| Compound | Space group | Functional | Remark | Result |
|---|---|---|---|---|
| α-gallium sesquioxide | R-3c, #167 | r2SCAN | - | density of states effective mass for electrons 0.25 m_e; 300 K effective density of conduction-band states N_C 3.2e+18 cm^-3; gap to the next-higher conduction band 3.86 eV; effective mass (holes) 1.9 m_e; valence band DOS mass 6.9 m_e; effective density of states in the valence band at 300 K 4.5e+20 cm^-3 |
| perovskite-type YRh3B | Pm-3m | r2SCAN | - | interband ε_2 at 3 eV 13; interband ε_2 at 5 eV 10 |
| C4H5N3O4S | P21/c, #14 | r²SCAN+rVV10 | - | number of electrons in occupied 2p states per C atom 2.1; VBM-referenced center of mass of the occupied C 2p partial DOS -6.30 eV; number of electrons in occupied 1s states per H atom 0.5; VBM-referenced center of mass of the occupied H 1s partial DOS -8.16 eV; number of electrons in occupied 2p states per O atom 4.7; VBM-referenced center of mass of the occupied O 2p partial DOS -3.83 eV |
| SrCoSn2 | Cmcm, #63 | r2SCAN | - | N(E_F) with SOC 0.47 per eV per atom |
| K2Pm2ZrS6 | C2/m, #12 | r²SCAN+rVV10 | 4f levels left out | energy above hull (E_hull) 28 meV/atom; mass per unit volume 3.55 g/cm^3 |
| CdSO4·H2O | P21/c | r2SCAN | - | single-crystal elastic constant C46 -5.8 GPa |
| KSbO2 | C2/c, #15 | r²SCAN + spin-orbit coupling | - | valence-band spin-splitting energy 0.00 meV; VB spin-splitting coefficient α 0.00 eV Å; spin-orbit-induced spin splitting in the conduction band 0.00 meV; spin-splitting parameter α of the conduction band 0.00 eV Å |
| Sb2TeSe2 | R-3m, #166 | r²SCAN+rVV10 | - | bulk modulus 34 GPa |
| MgZn2Ga7 | Cmmm | r2SCAN | - | Zn 3d PDOS at E_F (states/eV/Zn atom) 0.013; Ga 4s PDOS at E_F (states/eV/Ga atom) 0.091; Ga 4p PDOS at E_F (states/eV/Ga atom) 0.31 |
| V2FePt | P4/mmm, #123 | r2SCAN | - | magnetic moment 0.00 μ_B/atom |
| Fe2Rh3 | P-3m1, #164 | r2SCAN | - | resistivity–mean free path product along the worst axis 65.0 ×10⁻¹⁶ Ω m² |
| Rb6BrCl2F3 | C2/m, #12 | r²SCAN+rVV10 shifted to the HSE06 gap | - | long-wavelength refractive index 1.54; ε_∞ 2.37; RI at 589 nm 1.55; Δn(λ → ∞) 0.016; birefringence at 589 nm 0.018; ν_d 54 |
| Cs2As2O5 | P1, #1 | r2SCAN | - | energy above hull (E_hull) 42 meV/atom; atomisation energy per atom 4.00 eV per atom; mass per unit volume 4.43 g/cm^3 |
| RbPd2Te3 | R-3m, #166 | r²SCAN+rVV10 | - | band gap pressure coefficient -89.7 meV/GPa; calculated change in band gap per unit volumetric strain 2.06 eV; calculated change in the smallest direct energy gap per unit volumetric strain 2.22 eV; bulk modulus 22.9 GPa |
| BaZn2GaGe | I4mm, #107 | r2SCAN | - | shear modulus G 38.8 GPa; Young modulus 94.9 GPa; Poisson ratio 0.22; mass per unit volume 6.29 g/cm^3; bulk modulus 56.9 GPa; A_U 0.41 |
| LaMgRh4 | F-43m, #216 | r2SCAN | metallic, and in good metals electrons carry most of the heat | Wiedemann–Franz estimate of κ_e at T = 300 K 14 W/mK; Pugh ratio (K/G) 3.75; longitudinal speed of sound 4.75 km s⁻¹; v_t 2.11 km s⁻¹; Debye sound velocity v_D 2.38 km s⁻¹; Debye characteristic temperature 273 K; amorphous limit of the lattice thermal conductivity 0.74 W/mK |
| Ti4Nb4Mo3 | C2/m, #12 | r2SCAN | - | interband ε_2 at 0.5 eV 156; interband ε_2 at 0.75 eV 76; interband ε_2 at 1 eV 48; interband ε_2 at 1.25 eV 37; interband ε_2 at 1.5 eV 30; interband ε_2 at 2 eV 22 |
| MnAuGa | P-6m2 | r2SCAN | - | shear modulus G 33.9 GPa; Young modulus 91.7 GPa; Poisson ratio 0.35; mass per unit volume 10.8 g/cm^3; bulk modulus 97.7 GPa; A_U 0.71 |
| CaAg6Ga4 | P-6m2, #187 | r2SCAN | - | NN Ag–Ga separation 2.59 Å; NN Ca–Ga separation 3.36 Å |
| YNi3Ga2 | P6/mmm | r2SCAN | - | interband ε_2 at 3 eV 11; interband ε_2 at 5 eV 7.7 |
| Ba2Au3Ga4Sb | P-4m2 | r2SCAN | - | average volume per atom 23.7 Å³/atom |
| Cs3TlU2Te6 | C2/m | r²SCAN+rVV10 | - | number of electrons in occupied 5p states per Cs atom 6.0; occupied Cs 5p band centre relative to E_F -9.12 eV; number of electrons in occupied 6s states per Tl atom 1.9; occupied Tl 6s band centre relative to E_F -4.43 eV; number of electrons in occupied 6p states per Tl atom 1.2; number of electrons in occupied 6d states per U atom 2.4 |
| Sc2ZrRu | Imm2, #44 | r2SCAN | - | interband ε_2 at 0.5 eV 44; interband ε_2 at 0.75 eV 49; interband ε_2 at 1 eV 37; interband ε_2 at 1.25 eV 24; interband ε_2 at 1.5 eV 21; interband ε_2 at 2 eV 20 |
| Ca3GdSb3 | Cc, #9 | r²SCAN+rVV10 | - | electron band mass 1.10 m_e |